C15 TaV2 (space group Fd-3m), under biaxial strain of +3.6% in the (001) plane / r2SCAN meta-GGA (remark: without LO-TO splitting) / ω_max(Γ) 348 cm^-1
potassium aluminum tetrafluoride (space group Cmmm) / SevenNet-0+D3(BJ) (machine-learned potential) (remark: without LO-TO splitting) / ω_max(Γ) 737 cm^-1